{"formula": "amorphous 4:1:1 indium-gallium-zinc oxide", "case": "O atom (bonded to 1 In, 1 Ga and 2 Zn; 3.09 Å from the defect) at an O vacancy (charge 0; the missing O was bonded to 2 In, 1 Ga and 1 Zn; nearest metals Zn at 1.7 Å, Ga at 1.7 Å, In at 2.4 Å, In at 2.4 Å and Ga at 3.3 Å)", "xc": "HSE06 on r²SCAN geometries", "remark": "such values missed their lab check; a learned potential made the glass", "quadrupole coupling C_Q of ¹⁷O [MHz]": 2.98}
{"formula": "amorphous ternary oxide containing gallium and zinc in a mole ratio of 2 to 1", "case": "O atom (bonded to 3 Ga; 3.08 Å from the defect) at an O vacancy (charge +2; the missing O was bonded to 3 Ga; nearest metals Ga at 2.0 Å, Ga at 2.5 Å, Ga at 3.1 Å, Ga at 3.5 Å and Ga at 3.5 Å)", "xc": "LAK on r²SCAN geometries", "remark": "such values missed their lab check; a learned potential made the glass", "quadrupole coupling C_Q of ¹⁷O [MHz]": 5.32}
{"formula": "amorphous 2:1:3 indium-gallium-zinc oxide", "case": "O atom (bonded to 1 In and 3 Zn; 3.35 Å from the defect) at an O vacancy with one H 3.6 Å away (charge -1; as H on metal; the missing O was bonded to 1 In, 2 Ga and 1 Zn; the metals nearest to the vacant site are Ga at 1.3 Å, In at 1.7 Å, Zn at 2.7 Å, Ga at 3.1 Å and Zn at 3.3 Å)", "xc": "HSE06 on r²SCAN geometries", "remark": "such values missed their lab check; a learned potential made the glass; metals trap two of the electrons, and in HSE06 such forms are almost never as stable as charge +1", "quadrupole coupling C_Q of ¹⁷O [MHz]": -3.31}
{"formula": "amorphous 2:3:1 indium-gallium-zinc oxide", "case": "O atom (neighbours Zn at 1.91 Å (which has 4 O), In at 2.09 Å (5 O), In at 2.11 Å (5 O); 2.46 Å from the defect) at an O vacancy (charge 0; the missing O was bonded to 2 In and 1 Ga; nearest metals Ga at 1.5 Å, In at 1.7 Å, In at 2.5 Å, Ga at 2.8 Å and Zn at 3.1 Å)", "xc": "HSE06 on r²SCAN geometries", "remark": "such values missed their lab check; a learned potential made the glass", "quadrupole coupling C_Q of ¹⁷O [MHz]": 5.23, "field-gradient asymmetry η": 0.47}
{"formula": "amorphous ternary oxide containing indium and gallium in a mole ratio of 2 to 1", "case": "O atom (bonded to 3 In; 4.00 Å from the defect) at interstitial H (charge -1; as a hydroxyl; nearest metals In at 2.4 Å, In at 2.5 Å, In at 2.5 Å, In at 2.9 Å and Ga at 3.2 Å)", "xc": "LAK on r²SCAN geometries", "remark": "such values missed their lab check; a learned potential made the glass; it may ionize in a larger cell; metals trap two of the electrons, and in HSE06 such forms are almost never as stable as charge +1; includes a lasting rearrangement of the glass", "quadrupole coupling C_Q of ¹⁷O [MHz]": 5.92}
{"formula": "amorphous 1:1:2 indium-gallium-zinc oxide", "case": "O atom (bonded to 1 In and 2 Ga at 1.81 to 2.19 Å), quenched structure 8, no defects", "xc": "LAK on r²SCAN geometries", "remark": "such values missed their lab check; a learned potential made the glass", "quadrupole coupling C_Q of ¹⁷O [MHz]": 5.26}
{"formula": "amorphous 1:2:1 indium-gallium-zinc oxide", "case": "O atom (bonded to 2 Ga and 1 Zn; 2.71 Å from the defect) at interstitial H (charge -1; as H on metal; nearest metals Ga at 1.6 Å, Zn at 2.6 Å, Ga at 2.8 Å, Zn at 2.9 Å and In at 3.0 Å)", "xc": "LAK on r²SCAN geometries", "remark": "such values missed their lab check; a learned potential made the glass; usually not the lowest form at this charge; includes a lasting rearrangement of the glass", "quadrupole coupling C_Q of ¹⁷O [MHz]": 4.40}
{"formula": "amorphous 1:3:6 indium-gallium-zinc oxide", "case": "O atom (bonded to 4 Zn; 3.90 Å from the defect) at an O vacancy holding one H (charge -1; as H on metal; the missing O was bonded to 1 Ga and 3 Zn; nearest metals Zn at 1.5 Å, Ga at 1.7 Å, Zn at 2.0 Å, Zn at 2.3 Å and Ga at 3.5 Å)", "xc": "LAK on r²SCAN geometries", "remark": "such values missed their lab check; a learned potential made the glass; metals trap two of the electrons, and in HSE06 such forms are almost never as stable as charge +1", "quadrupole coupling C_Q of ¹⁷O [MHz]": 4.28}
{"formula": "amorphous InGaZnO4", "case": "O atom (bonded to 1 In and 2 Ga; 3.47 Å from the defect) at an O vacancy holding one H (charge -1; as H on metal; the missing O was bonded to 1 In, 2 Ga and 1 Zn; nearest metals Ga at 1.5 Å, Zn at 1.7 Å, In at 2.4 Å, Ga at 2.5 Å and Ga at 2.9 Å)", "xc": "LAK on r²SCAN geometries", "remark": "such values missed their lab check; a learned potential made the glass; it may ionize in a larger cell; metals trap two of the electrons, and in HSE06 such forms are almost never as stable as charge +1", "quadrupole coupling C_Q of ¹⁷O [MHz]": 4.21}
{"formula": "amorphous In-Ga oxide (In:Ga = 1:2)", "case": "O atom (bonded to 1 In and 2 Ga; 2.99 Å from the defect) at an O vacancy (charge 0; the missing O was bonded to 3 In and 1 Ga; nearest metals Ga at 1.8 Å, In at 2.0 Å, In at 2.0 Å, In at 2.8 Å and In at 3.6 Å)", "xc": "r2SCAN", "remark": "such values missed their lab check; a learned potential made the glass", "quadrupole coupling C_Q of ¹⁷O [MHz]": 3.99, "field-gradient asymmetry η": 0.65}
{"formula": "amorphous ternary oxide containing gallium and zinc in a mole ratio of 5 to 1", "case": "O atom (bonded to 2 Ga and 1 Zn at 1.85 to 1.95 Å), quenched structure 6, no defects", "xc": "r²SCAN with semicore states", "remark": "such values missed their lab check; a learned potential made the glass", "quadrupole coupling C_Q of ¹⁷O [MHz]": 5.67}
{"formula": "amorphous ternary oxide containing indium and zinc in a mole ratio of 2 to 1", "case": "O atom (neighbours Zn at 2.06 Å (which has 4 O), In at 2.17 Å (5 O), In at 2.18 Å (6 O), In at 2.18 Å (5 O); 3.25 Å from the defect) at an O vacancy (charge 0; the missing O was bonded to 3 In and 1 Zn; nearest metals In at 1.6 Å, Zn at 1.8 Å, In at 2.0 Å, In at 2.9 Å and In at 3.7 Å)", "xc": "r2SCAN", "remark": "such values missed their lab check; a learned potential made the glass; includes a lasting rearrangement of the glass; the sign means little, as η is near 1", "quadrupole coupling C_Q of ¹⁷O [MHz]": 1.12, "field-gradient asymmetry η": 0.97}
{"formula": "amorphous 3:2:1 indium-gallium-zinc oxide", "case": "O atom (bonded to 2 In, 1 Ga and 1 Zn at 1.94 to 2.20 Å), quenched structure 3, no defects", "xc": "LAK on r²SCAN geometries", "remark": "such values missed their lab check; a learned potential made the glass", "quadrupole coupling C_Q of ¹⁷O [MHz]": -2.70}
{"formula": "amorphous ternary oxide containing indium and gallium in a mole ratio of 1 to 5", "case": "O atom (bonded to 3 Ga; 3.00 Å from the defect) at interstitial H (charge +1; as a hydroxyl; nearest metals Ga at 2.4 Å, Ga at 2.5 Å, Ga at 2.6 Å, Ga at 3.0 Å and Ga at 3.4 Å)", "xc": "HSE06 on r²SCAN geometries", "remark": "such values missed their lab check; a learned potential made the glass", "quadrupole coupling C_Q of ¹⁷O [MHz]": 4.24}
{"formula": "amorphous In-Ga-Zn oxide (In:Ga:Zn = 2:1:1)", "case": "O atom (bonded to 1 In, 1 Ga and 1 Zn; 3.07 Å from the defect) at an O vacancy (charge +2; the missing O was bonded to 1 In, 2 Ga and 1 Zn; nearest metals In at 1.9 Å, Ga at 2.2 Å, Zn at 2.2 Å, Ga at 2.3 Å and Zn at 2.9 Å)", "xc": "LAK on r²SCAN geometries", "remark": "such values missed their lab check; a learned potential made the glass", "quadrupole coupling C_Q of ¹⁷O [MHz]": -2.73}
{"formula": "amorphous ternary oxide containing indium and zinc in a mole ratio of 5 to 1", "case": "O atom (bonded to 3 In and 1 Zn; 3.62 Å from the defect) at interstitial H (charge -1; as a hydroxyl; nearest metals Zn at 2.5 Å, Zn at 2.6 Å, In at 2.7 Å, In at 2.7 Å and In at 2.8 Å)", "xc": "HSE06 on r²SCAN geometries", "remark": "such values missed their lab check; a learned potential made the glass; it may ionize in a larger cell; metals trap two of the electrons, and in HSE06 such forms are almost never as stable as charge +1; the sign means little, as η is near 1", "quadrupole coupling C_Q of ¹⁷O [MHz]": -2.80}
{"formula": "amorphous ternary oxide containing gallium and zinc in a mole ratio of 1 to 2", "case": "O atom (bonded to 4 Zn at 1.93 to 2.04 Å), quenched structure 5, no defects", "xc": "LAK on r²SCAN geometries", "remark": "such values missed their lab check; a learned potential made the glass", "quadrupole coupling C_Q of ¹⁷O [MHz]": 3.22}
{"formula": "amorphous 1:1:4 indium-gallium-zinc oxide", "case": "O atom (bonded to 2 In and 2 Zn; to 2 In and 1 Zn without the defect; 3.46 Å from the defect) at an O vacancy with one H 3.8 Å away (charge -1; as H on metal; the missing O was bonded to 1 In, 1 Ga and 2 Zn; the metals nearest to the vacant site are Zn at 1.6 Å, In at 1.6 Å, Zn at 2.1 Å, Zn at 2.4 Å and Ga at 2.9 Å)", "xc": "r2SCAN", "remark": "such values missed their lab check; a learned potential made the glass; it may ionize in a larger cell; metals trap two of the electrons, and in HSE06 such forms are almost never as stable as charge +1; the sign means little, as η is near 1", "quadrupole coupling C_Q of ¹⁷O [MHz]": 1.42, "field-gradient asymmetry η": 0.95}
{"formula": "amorphous 3:1:1 indium-gallium-zinc oxide", "case": "O atom (bonded to 1 In and 2 Ga; 3.88 Å from the defect) at an O vacancy (charge +2; the missing O was bonded to 1 In and 2 Ga; nearest metals Ga at 2.1 Å, Ga at 2.2 Å, In at 2.8 Å, In at 3.4 Å and In at 3.5 Å)", "xc": "r2SCAN", "remark": "such values missed their lab check; a learned potential made the glass", "quadrupole coupling C_Q of ¹⁷O [MHz]": 4.33, "field-gradient asymmetry η": 0.62}
{"formula": "amorphous ternary oxide containing indium and gallium in a mole ratio of 1 to 1", "case": "O atom (neighbours Ga at 1.83 Å (which has 4 O), Ga at 1.88 Å (4 O), In at 2.18 Å (6 O); 2.45 Å from the defect) at interstitial H (charge -1; as H on metal; nearest metals Ga at 1.5 Å, Ga at 2.6 Å, Ga at 2.9 Å, In at 2.9 Å and Ga at 3.0 Å)", "xc": "r2SCAN", "remark": "such values missed their lab check; a learned potential made the glass; usually not the lowest form at this charge; includes a lasting rearrangement of the glass", "quadrupole coupling C_Q of ¹⁷O [MHz]": 4.43, "field-gradient asymmetry η": 0.57}
{"formula": "amorphous ternary oxide containing indium and zinc in a mole ratio of 1 to 1", "case": "O atom (bonded to 1 In and 4 Zn at 2.04 to 2.21 Å), quenched structure 5, no defects", "xc": "LAK on r²SCAN geometries", "remark": "such values missed their lab check; a learned potential made the glass", "quadrupole coupling C_Q of ¹⁷O [MHz]": 1.22}
{"formula": "amorphous ternary oxide containing gallium and zinc in a mole ratio of 1 to 5", "case": "O atom (neighbours Ga at 1.81 Å (which has 4 O), Zn at 1.87 Å (4 O), Zn at 1.91 Å (4 O); 3.98 Å from the defect) at an O vacancy holding one H (charge +1; as H on metal; the missing O was bonded to 4 Zn; nearest metals Zn at 1.6 Å, Zn at 2.0 Å, Zn at 2.1 Å, Zn at 2.9 Å and Zn at 3.5 Å)", "xc": "HSE06 on r²SCAN geometries", "remark": "such values missed their lab check; a learned potential made the glass", "quadrupole coupling C_Q of ¹⁷O [MHz]": 4.08, "field-gradient asymmetry η": 0.25}
{"formula": "amorphous 2:1:2 indium-gallium-zinc oxide", "case": "O atom (bonded to 2 In and 1 Ga; 3.25 Å from the defect) at interstitial H (charge -1; as a hydroxyl; nearest metals In at 2.6 Å, In at 2.7 Å, Ga at 2.7 Å, In at 2.8 Å and In at 3.0 Å)", "xc": "HSE06 on r²SCAN geometries", "remark": "such values missed their lab check; a learned potential made the glass; it may ionize in a larger cell; metals trap two of the electrons, and in HSE06 such forms are almost never as stable as charge +1; includes a lasting rearrangement of the glass", "quadrupole coupling C_Q of ¹⁷O [MHz]": -4.79}
{"formula": "amorphous 5:1:3 indium-gallium-zinc oxide", "case": "O atom (bonded to 4 In; 3.76 Å from the defect) at an O vacancy (charge +2; the missing O was bonded to 1 In and 3 Zn; nearest metals Zn at 2.2 Å, In at 2.2 Å, Zn at 2.3 Å, Zn at 2.3 Å and In at 2.8 Å)", "xc": "LAK on r²SCAN geometries", "remark": "such values missed their lab check; a learned potential made the glass", "quadrupole coupling C_Q of ¹⁷O [MHz]": 2.18}
{"formula": "amorphous Ga2O3", "case": "O atom (bonded to 3 Ga; 3.14 Å from the defect) at interstitial H (charge +1; as a hydroxyl; nearest metals Ga at 2.3 Å, Ga at 2.4 Å, Ga at 2.7 Å, Ga at 2.7 Å and Ga at 3.0 Å)", "xc": "r2SCAN", "remark": "such values missed their lab check; a learned potential made the glass", "quadrupole coupling C_Q of ¹⁷O [MHz]": 4.93, "field-gradient asymmetry η": 0.75}
{"formula": "amorphous In-Ga oxide (In:Ga = 3:1)", "case": "O atom (bonded to 3 In and 1 Ga; 3.43 Å from the defect) at an O vacancy holding two H (charge 0; as two H on metals; the missing O was bonded to 3 In and 1 Ga; nearest metals Ga at 2.1 Å, In at 2.2 Å, In at 2.2 Å, In at 2.3 Å and In at 3.6 Å)", "xc": "HSE06 on r²SCAN geometries", "remark": "such values missed their lab check; a learned potential made the glass", "quadrupole coupling C_Q of ¹⁷O [MHz]": -2.45}
{"formula": "amorphous ternary oxide containing indium and zinc in a mole ratio of 1 to 3", "case": "O atom (bonded to 1 In and 3 Zn; 2.52 Å from the defect) at interstitial H (charge -1; as a hydroxyl; nearest metals Zn at 2.3 Å, Zn at 2.4 Å, Zn at 2.5 Å, Zn at 2.5 Å and Zn at 2.5 Å)", "xc": "HSE06 on r²SCAN geometries", "remark": "such values missed their lab check; a learned potential made the glass; it may ionize in a larger cell; metals trap two of the electrons, and in HSE06 such forms are almost never as stable as charge +1", "quadrupole coupling C_Q of ¹⁷O [MHz]": 1.85}
{"formula": "amorphous ternary oxide containing indium and zinc in a mole ratio of 1 to 5", "case": "O atom (bonded to 4 Zn at 1.90 to 2.01 Å), quenched structure 6, no defects", "xc": "LAK on r²SCAN geometries", "remark": "such values missed their lab check; a learned potential made the glass", "quadrupole coupling C_Q of ¹⁷O [MHz]": 0.91}
{"formula": "amorphous ternary oxide containing gallium and zinc in a mole ratio of 1 to 1", "case": "O atom (bonded to 1 Ga and 2 Zn at 1.84 to 1.96 Å) (the lower in coupling of 2 such), quenched structure 5, no defects", "xc": "LAK on r²SCAN geometries", "remark": "such values missed their lab check; a learned potential made the glass", "quadrupole coupling C_Q of ¹⁷O [MHz]": 4.63}
{"formula": "amorphous ternary oxide containing indium and zinc in a mole ratio of 1 to 2", "case": "O atom (bonded to 2 In and 2 Zn; 3.16 Å from the defect) at interstitial H (charge -1; as H on metal; nearest metals Zn at 1.6 Å, In at 1.8 Å, Zn at 2.3 Å, Zn at 3.3 Å and In at 3.4 Å)", "xc": "HSE06 on r²SCAN geometries", "remark": "such values missed their lab check; a learned potential made the glass; usually not the lowest form at this charge", "quadrupole coupling C_Q of ¹⁷O [MHz]": -0.99}
{"formula": "amorphous In-Ga-Zn oxide (In:Ga:Zn = 3:1:2)", "case": "O atom (bonded to 3 In and 1 Zn; 3.78 Å from the defect) at an O vacancy (charge 0; the missing O was bonded to 3 In and 1 Ga; nearest metals In at 1.9 Å, In at 2.1 Å, In at 2.3 Å, Ga at 2.9 Å and Zn at 3.3 Å)", "xc": "r2SCAN", "remark": "such values missed their lab check; a learned potential made the glass", "quadrupole coupling C_Q of ¹⁷O [MHz]": 3.36, "field-gradient asymmetry η": 0.59}
{"formula": "amorphous 5:1:6 indium-gallium-zinc oxide", "case": "O atom (bonded to 1 In, 1 Ga and 2 Zn; 2.51 Å from the defect) at interstitial H (charge -1; as H on metal; nearest metals In at 1.8 Å, Ga at 2.2 Å, Zn at 2.6 Å, Zn at 2.7 Å and Ga at 2.9 Å)", "xc": "r2SCAN", "remark": "such values missed their lab check; a learned potential made the glass; usually not the lowest form at this charge; the sign means little, as η is near 1", "quadrupole coupling C_Q of ¹⁷O [MHz]": 1.52, "field-gradient asymmetry η": 0.90}